First-principles data

crystal; symmetry; case; functional; remark; result
amorphous HfO2 surface with F at an areal density of 6.7 atoms/nm²; -; F atom (bonded to 2 Hf of the surface) of reacted XeF2 (split into Xe (with no bond to the surface) and 2 × F (on Hf)), surface coverage 0.84 nm⁻²; HSE06 ΔSCF on r2SCAN+rVV10 geometries; "its lab check passed, but had no case like this; one small patch, and a learned potential made the glass; the surface is metastable, as it has a lower form; other products may be lower"; core-level F 1s binding energy (from the vacuum level of the adsorbate-free surface, calibrated to one measured line) 691.54 eV
VSi2; P6222; S trapped at a vacancy of V; RPBE on rescaled r2SCAN geometries; not checked against measurements; "log10 of the vacancies per host atom needed to trap half of the S (100 °C) -50.3; log10 of the vacancies per host atom needed to trap half of the S (400 °C) -28.5; log10 of the vacancies per host atom needed to trap half of the S (800 °C) -18.3"